Simulation summary

1. CoCu3 (#221), parallel spin alignment: AM05 net spin moment 0.28 μB per atom
2. RbCo2Se2 (#139), in the unit cell of CsCo2Se2: hybrid DFT (HSE06) net spin moment 1.00 μB per atom
3. ReWS3Se (#156): DFT-PBEsol net spin moment 0.05 μB per atom
4. Mn2Li5Ga (#55), in the unit cell of Mn2Ag5Ga: DFT-PBEsol net spin moment 0.00 μB per atom
5. Pd4Ni (#166), (0001)-layered antiferromagnetic order: DFT-PBEsol net spin moment 0.00 μB per atom
6. TiCo4Al3 (#139), at 9 GPa: GAM net spin moment 0.15 μB per atom
7. Li2PbMnCl6 (#2), 120° spiral magnetic order: DFT (LDA) net spin moment 0.00 μB per atom
8. Mn2FeCo (#44): hybrid DFT (HSE06) net spin moment 2.89 μB per atom
9. Fe3Pt2 (#164): DFT-PBEsol net spin moment 1.96 μB per atom
10. Fe5Pt6Ni (#65): WC net spin moment 1.50 μB per atom
11. CdCo2AsP (#107): HISS net spin moment 0.32 μB per atom
12. alpha-NiMoO4 (#12), +1.6% isotropic strain within the (001) plane: r2SCAN+rVV10 net spin moment 0.33 μB per atom
13. Lu4Sc2RhO12 (#1): DFT (r2SCAN) net spin moment 0.16 μB per atom
14. VOCl, sheet, in-plane εxx = εyy = +1.2%: hybrid DFT (HSE06) net spin moment 0.67 μB per atom
15. Mn3AsCl2Br (#6), -1% isotropic strain within the (010) plane: DFT (LDA) net spin moment 2.05 μB per atom
16. Hf2Mn4Al3 (#164), FM: WC net spin moment 0.33 μB per atom